Formula, Symmetry, Theory, Density of states within about 0.2 eV of the Fermi level [states/eV per atom]
Sn3Si3C2, P3m1, MS2, 0.342